Relaxed structures from a DFT study of P on As's site at the Ga core of the perfect 60° dislocation in GaAs (F-43m)

They can include metastable forms and reference structures, such as a clean host or a free molecule. Learned potentials proposed many of the starting structures, and made any amorphous part.

The defect in the dipole's cell (As287Ga288P), relaxed in r2SCAN:
576
Lattice="18.9511 -19.7375 -0.8986 22.6495 19.7375 0.508 0 0 16.0337" pbc="T T T"
As 24.821 -0.435 -0.233
As 23.016 -3.709 0.012
Ga 18.335 -2.881 -0.002
Ga 25.321 -2.87 0.013
Ga 23.18 -6.172 0.141
As 16.099 -3.756 0.087
As 20.642 -16.861 0.212
Ga 23.023 -16.027 0.208
As 23.188 -13.559 0.237
As 25.606 -10.275 0.231
Ga 20.927 -9.453 0.223
As 20.874 -6.992 0.164
As 27.957 -6.919 0.206
Ga 16.266 -6.196 0.224
As 30.338 -3.433 0.184
Ga 16.119 -16.036 0.27
As 16.274 -13.582 0.329
Ga 25.552 -12.767 0.252
Ga 18.578 -12.742 0.267
As 18.623 -10.286 0.268
Ga 27.952 -9.44 0.271
Ga 30.298 -5.991 0.271
Ga 14.065 -9.483 0.388
As 14.01 -7.06 0.392
Ga 11.643 -3.019 0.419
As 11.136 -0.644 0.386
As 11.78 -10.293 0.514
Ga 32.876 -2.739 0.494
Ga 9.473 -6.37 0.623
As 7.16 -7.05 0.728
As 9.469 -3.988 0.747
As 40.422 -0.438 0.666
As 33.499 -0.318 0.74
Ga 35.909 0.443 0.696
As 36.457 2.867 0.841
Ga 5.167 -2.858 0.878
Ga 1.195 0.44 1.05
Ga 32.082 3.964 1.023
Ga 34.437 7.037 0.964
As 5.706 -0.442 1.075
Ga 8.133 0.329 1.069
As 8.82 2.742 1.139
As 32.122 6.354 1.064
P 29.906 3.146 1.174
Ga 27.563 7.077 1.242
Ga 29.813 10.281 1.167
Ga 11.356 3.449 1.265
As 11.314 6.001 1.25
Ga 13.65 6.922 1.326
As 13.656 9.444 1.275
As 27.521 9.495 1.261
Ga 16 10.271 1.349
Ga 25.33 13.586 1.342
Ga 25.444 3.74 1.415
As 18.404 6.151 1.408
As 25.315 6.186 1.354
Ga 20.71 6.981 1.404
As 20.668 9.442 1.377
Ga 22.972 10.28 1.353
As 23.026 12.736 1.382
As 16.062 12.759 1.355
Ga 18.422 13.556 1.398
As 25.5 16.038 1.422
As 14.444 -0.545 1.545
As 16.252 2.834 1.462
As 23.21 2.859 1.505
Ga 18.554 3.685 1.491
As 18.618 16.02 1.46
Ga 20.993 16.862 1.468
As 21.363 -0.442 1.748
Ga 16.673 0.385 1.667
Ga 23.619 0.42 1.729
As 28.289 -0.333 1.76
As 19.519 -3.717 2.025
Ga 21.794 -2.882 1.985
Ga 30.256 0.989 2.017
As 26.612 -3.645 2.061
Ga 14.931 -2.93 2.073
Ga 28.958 -2.753 2.115
Ga 19.534 -16.023 2.224
Ga 22.039 -12.734 2.242
As 22.093 -10.267 2.23
Ga 24.424 -9.451 2.225
As 17.42 -7.014 2.229
As 24.392 -6.973 2.161
Ga 19.698 -6.171 2.16
Ga 26.719 -6.129 2.185
As 17.196 -16.884 2.261
As 19.709 -13.564 2.264
Ga 15.18 -12.728 2.347
As 29.117 -10.319 2.294
Ga 17.483 -9.46 2.277
As 31.475 -6.887 2.306
As 15.198 -10.294 2.377
Ga 12.87 -6.265 2.414
As 12.748 -3.852 2.401
Ga 10.639 -9.521 2.541
Ga 33.852 -6.122 2.454
As 34.011 -3.637 2.506
As 10.613 -7.123 2.6
Ga 36.448 -2.863 2.57
As 36.964 -0.432 2.689
Ga 39.348 0.42 2.68
Ga 6.072 -6.209 2.757
Ga 8.458 -3.097 2.793
Ga 32.545 0.743 2.771
As 6.156 -3.778 2.857
Ga 35.454 3.795 2.859
As 35.538 6.215 2.946
As 2.267 -0.417 3.048
As 33.162 3.093 2.979
As 9.046 -0.73 3.096
Ga 4.647 0.435 3.077
As 5.202 2.862 3.108
Ga 7.651 3.618 3.138
Ga 28.786 3.901 3.133
Ga 30.995 7.121 3.091
As 30.964 9.52 3.149
As 7.758 6.111 3.162
As 28.721 6.307 3.225
Ga 10.137 6.889 3.234
As 12.666 2.704 3.308
As 24.111 9.455 3.349
Ga 12.486 10.318 3.258
Ga 26.392 10.304 3.281
As 26.424 12.74 3.33
Ga 13.143 0.233 3.427
As 26.615 2.92 3.415
Ga 14.987 3.635 3.423
As 14.877 6.122 3.354
As 21.882 6.159 3.413
Ga 17.205 6.965 3.398
Ga 24.161 7.006 3.361
As 17.178 9.443 3.362
Ga 19.507 10.262 3.381
As 19.57 12.728 3.399
Ga 21.899 13.563 3.396
Ga 24.43 16.887 3.442
As 19.765 2.857 3.521
Ga 22.039 3.703 3.493
As 22.094 16.021 3.462
As 17.897 -0.447 3.719
Ga 20.157 0.41 3.711
Ga 27.046 0.503 3.714
As 24.827 -0.431 3.775
As 23.017 -3.707 4.019
Ga 18.335 -2.881 4.007
Ga 25.323 -2.867 4.021
Ga 23.181 -6.171 4.149
As 16.099 -3.755 4.095
As 20.642 -16.861 4.22
Ga 23.023 -16.027 4.216
As 23.188 -13.559 4.245
As 25.606 -10.275 4.239
Ga 20.927 -9.452 4.231
As 20.874 -6.991 4.172
As 27.957 -6.919 4.214
Ga 16.267 -6.195 4.233
As 30.336 -3.433 4.194
Ga 16.115 -16.036 4.277
As 16.273 -13.582 4.337
Ga 25.552 -12.767 4.26
Ga 18.578 -12.741 4.276
As 18.623 -10.285 4.276
Ga 27.952 -9.44 4.278
Ga 30.298 -5.991 4.278
Ga 14.069 -9.48 4.397
As 14.011 -7.058 4.4
Ga 11.643 -3.019 4.427
As 11.136 -0.644 4.395
As 11.784 -10.288 4.522
Ga 32.87 -2.734 4.501
Ga 9.473 -6.371 4.632
As 7.16 -7.05 4.737
As 40.423 -0.438 4.674
As 33.478 -0.308 4.736
Ga 35.897 0.448 4.699
As 9.469 -3.989 4.755
As 36.45 2.87 4.844
Ga 5.167 -2.858 4.887
Ga 32.137 3.971 5.021
Ga 34.443 7.044 4.973
As 5.706 -0.442 5.084
Ga 8.133 0.329 5.078
Ga 1.195 0.44 5.058
As 8.82 2.742 5.148
As 29.902 3.108 5.143
As 32.13 6.359 5.071
Ga 27.564 7.069 5.249
Ga 29.813 10.28 5.176
Ga 11.356 3.449 5.274
As 11.314 6.001 5.259
Ga 13.65 6.922 5.335
As 13.656 9.444 5.283
As 27.523 9.49 5.267
Ga 25.454 3.744 5.416
As 18.404 6.151 5.416
As 25.314 6.187 5.362
Ga 20.71 6.981 5.412
As 20.668 9.442 5.386
Ga 16.001 10.27 5.357
Ga 22.972 10.279 5.361
As 23.026 12.736 5.391
As 16.062 12.759 5.363
Ga 18.423 13.556 5.407
Ga 25.33 13.586 5.351
As 25.5 16.038 5.431
As 16.252 2.833 5.471
As 23.217 2.86 5.509
Ga 18.554 3.685 5.5
As 18.618 16.02 5.468
Ga 20.993 16.862 5.476
As 14.444 -0.545 5.553
Ga 16.673 0.385 5.676
Ga 23.62 0.421 5.736
As 21.364 -0.441 5.756
As 28.273 -0.358 5.773
As 19.52 -3.717 6.033
Ga 21.795 -2.881 5.993
As 26.604 -3.656 6.07
Ga 14.931 -2.93 6.081
Ga 28.948 -2.771 6.126
Ga 30.264 0.906 6.08
Ga 19.532 -16.024 6.232
As 22.092 -10.269 6.238
Ga 24.422 -9.454 6.233
As 17.421 -7.014 6.237
As 24.388 -6.977 6.169
Ga 19.699 -6.171 6.168
Ga 26.715 -6.137 6.194
As 17.193 -16.883 6.268
As 19.707 -13.565 6.272
Ga 22.038 -12.735 6.25
As 29.117 -10.319 6.302
Ga 17.483 -9.46 6.286
As 31.474 -6.886 6.314
Ga 15.18 -12.729 6.356
As 15.199 -10.295 6.385
Ga 12.87 -6.265 6.423
As 12.748 -3.852 6.41
Ga 10.638 -9.521 6.55
Ga 33.852 -6.121 6.461
As 34.011 -3.634 6.511
As 10.613 -7.123 6.609
Ga 36.448 -2.861 6.577
As 36.96 -0.429 6.691
Ga 39.345 0.421 6.685
Ga 6.072 -6.209 6.765
Ga 8.459 -3.097 6.802
Ga 32.566 0.733 6.799
As 6.156 -3.778 6.865
Ga 35.459 3.79 6.873
As 33.168 3.088 6.995
As 35.538 6.212 6.955
As 9.046 -0.73 7.104
As 2.267 -0.417 7.057
Ga 4.646 0.435 7.086
As 5.201 2.862 7.117
Ga 7.651 3.619 7.147
Ga 30.996 7.116 7.1
Ga 28.76 3.902 7.172
As 7.758 6.111 7.17
As 28.719 6.309 7.237
Ga 10.137 6.889 7.242
As 30.964 9.517 7.157
As 12.667 2.704 7.317
Ga 12.486 10.319 7.266
Ga 26.394 10.301 7.288
As 26.425 12.737 7.338
Ga 13.144 0.233 7.435
As 26.597 2.911 7.43
Ga 14.988 3.635 7.432
As 14.878 6.122 7.363
As 21.883 6.158 7.421
Ga 17.205 6.965 7.407
Ga 24.161 7.005 7.371
As 17.178 9.443 7.371
As 24.112 9.454 7.358
Ga 19.508 10.262 7.39
As 19.57 12.728 7.408
Ga 21.899 13.563 7.405
As 19.768 2.857 7.528
Ga 22.043 3.702 7.499
As 22.094 16.021 7.47
Ga 24.43 16.887 7.451
As 17.898 -0.446 7.727
Ga 20.158 0.41 7.719
Ga 27.041 0.494 7.726
As 24.821 -0.435 7.785
As 23.015 -3.71 8.028
Ga 18.335 -2.881 8.015
Ga 25.32 -2.871 8.03
As 16.099 -3.754 8.103
As 20.639 -16.861 8.229
Ga 23.021 -16.027 8.225
As 25.605 -10.276 8.248
Ga 20.926 -9.453 8.24
As 20.873 -6.993 8.18
As 27.957 -6.921 8.222
Ga 16.267 -6.195 8.241
Ga 23.18 -6.173 8.158
As 30.336 -3.436 8.203
Ga 16.119 -16.036 8.288
As 16.274 -13.582 8.346
As 23.187 -13.56 8.254
Ga 25.552 -12.768 8.269
Ga 18.578 -12.742 8.284
As 18.622 -10.286 8.285
Ga 27.951 -9.441 8.287
Ga 30.298 -5.993 8.287
Ga 14.069 -9.48 8.405
As 14.011 -7.058 8.409
Ga 11.643 -3.019 8.436
As 11.136 -0.644 8.403
As 11.784 -10.288 8.531
Ga 32.875 -2.739 8.51
Ga 9.473 -6.371 8.64
As 7.16 -7.052 8.745
As 40.419 -0.436 8.681
Ga 35.91 0.445 8.711
As 9.469 -3.989 8.764
As 33.5 -0.318 8.755
Ga 5.167 -2.859 8.895
As 36.456 2.868 8.858
Ga 32.135 3.971 9.031
Ga 34.443 7.044 8.981
As 5.706 -0.442 9.092
Ga 8.133 0.328 9.086
Ga 1.192 0.441 9.066
As 32.13 6.359 9.081
As 8.82 2.742 9.156
As 29.899 3.112 9.168
Ga 29.813 10.279 9.184
Ga 11.356 3.449 9.282
As 11.314 6.001 9.267
Ga 13.65 6.922 9.343
Ga 27.563 7.071 9.261
As 13.656 9.444 9.291
As 27.522 9.491 9.277
Ga 25.446 3.741 9.43
As 18.405 6.151 9.425
As 25.314 6.185 9.371
Ga 20.712 6.98 9.421
As 20.669 9.442 9.394
Ga 16 10.271 9.365
Ga 22.974 10.278 9.37
As 23.026 12.735 9.399
As 16.061 12.761 9.37
Ga 18.422 13.557 9.414
Ga 25.331 13.584 9.36
As 25.501 16.036 9.439
As 16.254 2.834 9.479
As 23.212 2.858 9.521
Ga 18.558 3.685 9.509
As 18.617 16.022 9.476
Ga 20.993 16.863 9.484
As 14.444 -0.545 9.562
Ga 16.674 0.385 9.684
Ga 23.618 0.419 9.746
As 21.362 -0.442 9.765
As 28.272 -0.361 9.782
As 19.519 -3.718 10.042
Ga 21.794 -2.883 10.002
As 26.603 -3.659 10.078
Ga 14.931 -2.93 10.09
Ga 28.947 -2.773 10.134
Ga 30.267 0.901 10.073
Ga 19.531 -16.024 10.242
As 22.091 -10.27 10.247
Ga 24.422 -9.455 10.242
As 17.42 -7.014 10.246
As 24.387 -6.979 10.178
Ga 19.698 -6.172 10.176
Ga 26.714 -6.139 10.202
As 17.193 -16.883 10.281
As 19.707 -13.565 10.281
Ga 22.037 -12.735 10.259
As 29.117 -10.319 10.31
Ga 17.483 -9.46 10.294
As 31.474 -6.888 10.323
Ga 15.179 -12.73 10.365
As 15.198 -10.295 10.394
Ga 12.87 -6.265 10.431
As 12.749 -3.852 10.418
Ga 33.852 -6.122 10.471
As 34.011 -3.637 10.522
Ga 10.638 -9.521 10.558
As 10.613 -7.124 10.617
Ga 36.448 -2.862 10.587
As 36.964 -0.431 10.706
Ga 39.347 0.421 10.697
Ga 6.072 -6.21 10.773
Ga 8.458 -3.097 10.81
Ga 32.566 0.73 10.802
As 6.156 -3.778 10.874
Ga 35.457 3.789 10.883
As 33.166 3.085 11.004
As 35.537 6.211 10.963
As 9.046 -0.73 11.113
As 2.266 -0.417 11.064
Ga 4.646 0.435 11.093
As 5.201 2.862 11.124
Ga 30.996 7.115 11.11
Ga 7.651 3.618 11.155
Ga 28.762 3.901 11.202
As 7.758 6.111 11.179
As 28.719 6.308 11.249
As 30.964 9.516 11.166
As 12.667 2.704 11.325
Ga 10.137 6.888 11.25
Ga 12.486 10.318 11.275
Ga 26.395 10.299 11.3
As 26.425 12.736 11.348
Ga 13.144 0.233 11.444
As 26.598 2.911 11.441
Ga 14.988 3.635 11.44
As 14.877 6.122 11.371
As 21.884 6.157 11.431
Ga 17.205 6.965 11.415
Ga 24.162 7.004 11.381
As 17.178 9.443 11.378
As 24.113 9.453 11.367
Ga 19.507 10.263 11.398
As 19.57 12.728 11.415
Ga 21.899 13.563 11.412
As 19.77 2.857 11.539
Ga 22.046 3.702 11.514
As 22.094 16.021 11.478
Ga 24.43 16.887 11.458
As 17.898 -0.447 11.736
Ga 20.157 0.41 11.729
Ga 27.041 0.494 11.735
As 24.821 -0.436 11.793
As 23.014 -3.71 12.037
Ga 18.335 -2.881 12.024
Ga 25.319 -2.873 12.038
As 16.099 -3.755 12.112
As 20.642 -16.862 12.237
Ga 23.023 -16.027 12.233
Ga 20.926 -9.454 12.249
As 20.873 -6.993 12.189
As 27.956 -6.922 12.231
Ga 16.267 -6.195 12.25
Ga 23.179 -6.174 12.166
As 30.335 -3.437 12.211
Ga 16.114 -16.036 12.299
As 23.188 -13.56 12.262
Ga 25.552 -12.768 12.277
Ga 18.577 -12.742 12.293
As 18.622 -10.287 12.294
As 25.605 -10.276 12.256
Ga 27.951 -9.442 12.295
Ga 30.298 -5.994 12.296
As 16.272 -13.582 12.355
Ga 14.068 -9.481 12.413
As 14.011 -7.059 12.417
Ga 11.643 -3.019 12.444
As 11.136 -0.644 12.411
As 11.784 -10.289 12.539
Ga 32.872 -2.74 12.52
Ga 9.473 -6.371 12.649
As 40.423 -0.438 12.691
Ga 35.906 0.447 12.722
As 7.16 -7.051 12.753
As 9.469 -3.989 12.772
As 33.493 -0.317 12.765
Ga 5.167 -2.858 12.903
As 36.448 2.87 12.872
Ga 32.134 3.967 13.043
Ga 34.441 7.043 12.989
As 5.705 -0.442 13.1
Ga 8.132 0.329 13.094
Ga 1.195 0.44 13.075
As 32.129 6.356 13.091
As 8.82 2.742 13.164
As 29.897 3.115 13.201
Ga 29.812 10.279 13.192
Ga 11.356 3.449 13.29
As 11.313 6.001 13.275
Ga 27.566 7.063 13.275
As 13.656 9.444 13.3
As 27.524 9.486 13.289
Ga 25.461 3.741 13.447
As 18.405 6.151 13.433
As 25.315 6.185 13.382
Ga 13.65 6.922 13.352
Ga 20.711 6.981 13.429
As 20.668 9.442 13.402
Ga 16 10.27 13.374
Ga 22.973 10.279 13.378
As 23.026 12.736 13.407
As 16.062 12.759 13.379
Ga 18.422 13.556 13.423
Ga 25.33 13.586 13.367
As 25.5 16.038 13.447
As 16.252 2.834 13.487
As 23.222 2.86 13.535
Ga 18.555 3.685 13.516
As 18.619 16.02 13.484
Ga 20.994 16.862 13.492
As 14.444 -0.545 13.57
Ga 16.673 0.385 13.692
As 21.363 -0.441 13.774
As 28.269 -0.363 13.79
Ga 23.619 0.42 13.755
Ga 21.794 -2.882 14.011
As 19.519 -3.717 14.05
As 26.602 -3.659 14.087
Ga 14.931 -2.93 14.098
Ga 28.946 -2.774 14.142
Ga 30.266 0.894 14.077
Ga 19.534 -16.024 14.249
As 24.387 -6.978 14.187
Ga 19.698 -6.172 14.185
Ga 26.714 -6.139 14.211
As 17.196 -16.884 14.287
As 19.708 -13.565 14.289
Ga 22.038 -12.735 14.267
As 22.092 -10.27 14.255
As 29.117 -10.319 14.319
Ga 17.482 -9.461 14.303
Ga 24.422 -9.455 14.25
As 17.42 -7.015 14.254
As 31.475 -6.887 14.332
Ga 15.178 -12.731 14.374
As 15.197 -10.296 14.403
Ga 12.869 -6.265 14.439
As 12.748 -3.852 14.427
Ga 33.852 -6.123 14.479
As 34.013 -3.638 14.53
Ga 10.638 -9.521 14.566
As 10.613 -7.123 14.626
Ga 36.45 -2.863 14.595
As 36.965 -0.432 14.713
Ga 39.349 0.42 14.704
Ga 6.072 -6.209 14.781
Ga 8.458 -3.097 14.819
Ga 32.563 0.729 14.816
As 6.156 -3.778 14.882
Ga 35.445 3.788 14.899
As 33.149 3.086 15.026
As 35.535 6.21 14.972
As 9.046 -0.73 15.121
As 2.267 -0.417 15.073
Ga 4.646 0.435 15.103
As 5.202 2.862 15.133
Ga 30.993 7.119 15.117
Ga 7.651 3.619 15.163
As 7.758 6.111 15.188
As 30.963 9.518 15.174
As 12.666 2.704 15.333
Ga 28.796 3.885 15.268
As 28.722 6.298 15.264
Ga 10.137 6.889 15.259
Ga 12.486 10.318 15.283
Ga 26.393 10.304 15.305
Ga 14.987 3.635 15.448
As 14.877 6.122 15.38
As 21.882 6.158 15.438
Ga 17.205 6.965 15.423
Ga 24.161 7.005 15.389
As 17.178 9.443 15.387
As 24.112 9.454 15.375
Ga 19.507 10.262 15.406
As 19.57 12.728 15.424
As 26.424 12.739 15.355
Ga 21.899 13.563 15.421
Ga 13.143 0.233 15.452
As 19.766 2.857 15.546
As 26.616 2.914 15.461
Ga 22.04 3.702 15.518
As 22.094 16.021 15.487
Ga 24.43 16.887 15.467
As 17.897 -0.447 15.744
Ga 20.157 0.409 15.737
Ga 27.04 0.496 15.745
